Simulation summary

[DFT (PBE)] La2Al2I (P63/mmc): mean density of states in a window of roughly ±0.4 eV centred on EF = 0.499 states/eV per atom
[DFT (PBEsol)] monoclinic Cd1 Pd7 Si4 (Cm), middle dopant pair (remark: doubtful: the cells may differ in a second way, such as a distortion that only some of them made, so their differences needn't come from the stated change): mean density of states in a window of roughly ±0.4 eV centred on EF = 0.303 states/eV per atom, pair interaction energy (negative = attractive) = -0.824 eV
[r2SCAN+rVV10] monoclinic Co3 Ta1 Ti2 (Cm), niobium on the tantalum site (11-fold site), with 25% niobium: mean density of states in a window of roughly ±0.4 eV centred on EF = 0.892 states/eV per atom
[DFT (PBEsol)] cubic Ta (Im-3m), substitutional vanadium impurity, 1/32 substitution: mean density of states in a window of roughly ±0.4 eV centred on EF = 1.278 states/eV per atom
[DFT (PBEsol)] siderite (FeCO3): mean density of states in a window of roughly ±0.4 eV centred on EF = 0.632 states/eV per atom, DOS spin polarization near EF = -99.96 %, largest on-site spin moment = 3.587 μB [measured: ordered moment = 5 μB (calcite type, for Fe, neutron diffraction)]
[r2SCAN meta-GGA] SrIr2 (I41/amd), La substituting for Sr, under -1% of biaxial strain in the (001) plane, 25% La: mean density of states in a window of roughly ±0.4 eV centred on EF = 0.786 states/eV per atom
[DFT (PBEsol)] cubic Re1 Sc1 Ta1 Zn1 (F-43m), neutral antisite zinc on the scandium sublattice, supercell of 32 atoms: mean density of states in a window of roughly ±0.4 eV centred on EF = 0.589 states/eV per atom
[DFT (PBEsol)] CoNiCuAl (I-4m2), neutral Ni vacancy, 32-atom cell: mean density of states in a window of roughly ±0.4 eV centred on EF = 1.061 states/eV per atom, DOS spin polarization near EF = -43.18 %, net spin magnetisation per cell = 6.854 μB, largest on-site spin moment = 0.745 μB
[r2SCAN+SOC] NbW2S3Se3, neutral W vacancy (site 2 of 2) in a sheet, 27-atom cell: mean density of states in a window of roughly ±0.4 eV centred on EF = 0.414 states/eV per atom
[vdW-DF-cx] rock-salt ZrN: mean density of states in a window of roughly ±0.4 eV centred on EF = 0.324 states/eV per atom
[DFT (PBEsol)] trigonal Nb1 Si2 (P3112), tantalum on the niobium site, 1/9 substitution: mean density of states in a window of roughly ±0.4 eV centred on EF = 0.323 states/eV per atom
[AM05] orthorhombic ordered Hf0.75Ti0.25C (Cmmm): mean density of states in a window of roughly ±0.4 eV centred on EF = 0.154 states/eV per atom